First-principles data

rev-vdW-DF2 predicts that the band of the symmetric C-H stretch of CH2 bonded to C and N (the lower in wavenumber of 2 such; one mode per cell) at the reacting site before the step (O)2Hf(NEtMe)2* + H2O → (O)2Hf(NEtMe)(OH)* + HNEtMe (earlier: Hf(NEtMe)4 binds at O-H and loses NEtMe as HNEtMe, then the grafted group loses NEtMe as HNEtMe to another O-H) on amorphous SiO2 with 4.1 OH/nm² (cell area 1.5 nm²) (remark: such values missed their lab check in r2SCAN+rVV10; one small patch, and a learned potential made the glass) has a harmonic frequency ω of 2843 cm⁻¹.